| compound | symmetry | system | functional | γ_surf [J m⁻²] |
|---|---|---|---|---|
| tetragonal Ir5MoTi4 | No. 123 | (101) surface, 8.5 Å film | DFT (r2SCAN) | 2.72 |